Computed values

* isolated neutral H–Cs atom pair, lowest electronic state obtained, classical binary collision, repulsive part of the potential only, hydrogen on cesium at rest, incident energy in the lab frame: scalar-relativistic r2SCAN (remark: not checked against measurements) nuclear stopping cross-section ε_n at an incident energy of 101 eV 2.11 eV Å², nuclear stopping cross-section ε_n at an incident energy of 302 eV 2.80 eV Å², nuclear stopping cross-section ε_n at an incident energy of 1008 eV 3.33 eV Å², nuclear stopping cross-section ε_n at an incident energy of 3023 eV 3.23 eV Å²